{"formula": "gallium(III) phosphide (GaP)", "case": "P-on-Ga antisite defect (P_{Ga}), charge -1, spin 1/2, about C3v symmetry, nucleus: P with 3 P at 2.29 to 2.30 Å, part of the defect and with the most spin", "xc": "r2SCAN on HSE06 geometries", "remark": "the isotropic part lacks core polarization", "isotropic hfcc a(³¹P) [MHz]": 1848, "³¹P anisotropic hyperfine coupling constant b (A∥ = a + 2b) [MHz]": 103}
{"formula": "zinc-blende InP", "sg": "F-43m", "case": "Na on In's site, charge -1, spin 1/2, about C3v symmetry, nucleus: P with 3 In at 2.55 to 2.56 Å and 1 Na at 2.79 Å, with the most spin", "xc": "DD-PBE0 on HSE06 geometries", "remark": "the isotropic part lacks core polarization", "isotropic hfcc a(³¹P) [MHz]": 77.8, "³¹P anisotropic hyperfine coupling constant b (A∥ = a + 2b) [MHz]": 194}